DFT results

We ran r2SCAN on r2SCAN+rVV10 geometries on a surface Mo atom (bonded to O and 10 Mo, and to 2 O and Ru of the adsorbate; 1.0 Å below the adsorbate-free surface's top heavy atom) beside reacted RuO4 (split into O3Ru (on Mo) and O (on Mo)) on p(2×1)-O/Mo(110) (0.5 ML, threefold hollow) (at a coverage of 0.89/nm²) (remark: other products may be lower) and found that its atoms-in-molecules (AIM) charge on Mo in the ground state is 0.86 e and its atoms-in-molecules (AIM) charge on Mo with the core vacancy present and its charge counted is 0.40 e.